Computed values

- YNi₄ZnSn₂ (R-3m): DFT-r2SCAN shear modulus of elasticity 41.7 GPa, modulus of elasticity in tension 112 GPa, negative ratio of transverse to axial strain 0.34, D_calc 8.21 g/cc, inverse volume compressibility 112 GPa, universal anisotropy index A^U 0.45
- SrMg₂PtSn (I4mm): DFT-r2SCAN dNN(Pt–Sn) 2.64 Å, dNN(Mg–Pt) 2.69 Å, dNN(Sr–Sn) 3.46 Å
- La₄Cd₃In (R-3m): DFT-r2SCAN number of electrons in occupied 5s states per In atom 1.3, DOS-weighted average of E − EF over occupied In 5s states -5.30 eV, number of electrons in occupied 5p states per In atom 2.3, DOS-weighted average of E − EF over occupied In 5p states -1.29 eV
- TaGaAl₂ (I4/mmm): DFT-r2SCAN absorption cross section per unit volume of a small sphere in water from 400 to 700 nm 5.3 μm²/μm³, absorption cross section per unit volume of a small sphere in water from 700 to 1350 nm 2.0 μm²/μm³
- Li₃Ce₃PaS₈ (R-3m): DFT-r2SCAN hole effective mass in the ab plane 16 m0
- Cs4Hg3Br10 (I4/mmm): DFT-HSE06 calculated smallest direct band-gap energy Eg,dir 1.36 eV, calculated electronic band gap Eg with SOC included 0.09 eV, calculated direct band gap with SOC 1.16 eV
- Ta₁₂MoO₃₃ (C2): DFT-r2SCAN mean Bader charge on tantalum atoms 3.05 e, mean Bader charge on molybdenum atoms 2.78 e, mean Bader charge on oxygen atoms -1.19 e
- CsScNpSe₅ (Cmcm): r2SCAN+rVV10 shifted to the HSE06 gap refractive index along the a axis at 589 nm 2.87, index of refraction along b at a wavelength of 589 nm 2.94, refractive index at 589 nm for light polarized along c 3.23
- Pd₂In₂Bi (P4/mbm): DFT-r2SCAN (remark: metallic, and in good metals electrons carry most of the heat) ratio of bulk to shear moduli (K/G) 3.72, longitudinal wave speed cL 3.59 km s⁻¹, transverse wave speed cT 1.60 km s⁻¹, average elastic wave velocity vm 1.80 km s⁻¹, Debye temperature (ΘD) 196 K, lower limit of lattice thermal conductivity 0.51 W m⁻¹ K⁻¹
- ScBeB₄ (Pbam): DFT-r2SCAN real part of the relative permittivity at 633 nm 0.94, imaginary part of the dielectric constant at a wavelength of 633 nm 9.5
- GaMo₃Te₃ (P6₃/m): r2SCAN+rVV10 lightness in the CIE L*a*b* color space 76, a* value 1, b* -1, C* (CIELAB color) 1
- C8H11N5 (P-1): DFT-HSE06 calculated E_gap 4.34 eV